We ran optB88-vdW//rev-vdW-DF2 on the decomposition of surface-bound MoO2Br2 to surface-bound MoO2Br and Br on Mo(110) with 10.7 coadsorbed H atoms per nm² (supercell area of 1.12 nm²) (remark: the same calculation in rev-vdW-DF2 missed its lab check on clean surfaces' barriers; the layer rearranges into a higher form than its reference, and a lower one may exist) and found that its energy of the transition state relative to the gas-phase reactant is -4.12 eV and its energy of the transition state less that on the clean surface, both relative to the gas is 1.00 eV.
We ran rev-vdW-DF2 on CH3OH* → CH2OH* + H* on ethylbenzene-precovered Ru(0001) (1.3 molecules/nm²) (1.59 nm² cell, PhEt: ethylbenzene) (remark: this method missed its lab check on clean surfaces' barriers; any barrier to entering the layer is left out) and found that its energy of the transition state relative to the gas-phase reactant is 0.14 eV.
When AlH2(Me-amd)* → AlH2* + Me-amd* over Rh(111) (Me-amd: N,N'-dimethylacetamidinate) is calculated with rev-vdW-DF2 (remark: this method missed its lab check), the energy of the transition state relative to the gas-phase reactant is -2.99 eV.